Computed values

H_i in TiZr4Pb5O15 (space group #8) (in the growth that favours it most) was studied in r²SCAN with HSE06 band edges, where its formation energy with Fermi level in mid gap equals 0.53 eV.
Within r²SCAN with HSE06 band edges, V_Si in YSiSe3 (space group #14) (in the growth that favours it most) (remark: further charges may be stable) is found to have a formation energy with Fermi level in mid gap of 1.51 eV.
Within r²SCAN with HSE06 band edges, O_i in BiYO4 (space group #13) (in equilibrium with the phases into which the crystal would decompose) is found to have a formation energy with Fermi level in mid gap of 1.51 eV.
Within r²SCAN with HSE06 band edges, Li_Zn in AlZn2O2N (space group #36) (in equilibrium with the phases into which the crystal would decompose) (remark: further charges may be stable) is found to have a formation energy with Fermi level in mid gap of 1.90 eV.
Within r²SCAN with HSE06 band edges, N on O's site in Sr5Ga6O14 (space group P21/c) (site 4e at 0.34 0.24 0.64, in the growth that favours it most) is found to have a formation energy with Fermi level in mid gap of 2.11 eV.
Mg on Cu's site in Cu10Te4S13 (space group Cm) (site 4b at 0.21 0.25 0.5, in the growth that favours it most) was studied in r²SCAN with HSE06 band edges (remark: further charges may be stable), where its formation energy with Fermi level in mid gap equals 0.70 eV.
Within r²SCAN+rVV10 with HSE06 band edges, V_K in ZrKCsS3 (space group #15) (in the growth that favours it most) (remark: further charges may be stable) is found to have a formation energy with Fermi level in mid gap of 0.37 eV.
Ga on Bi's site in BiGaTeO6 (space group P312) (in the growth that favours it most) was studied in r²SCAN with HSE06 band edges, where its formation energy with Fermi level in mid gap equals 2.61 eV.